Calculated properties

- NbS2Cl2 [C2/m]: r²SCAN+rVV10 electron effective mass m* 2.00 m_0
- MnSr2BaSe4 [Cmcm]: r²SCAN+rVV10 electron effective mass m* 0.70 m_0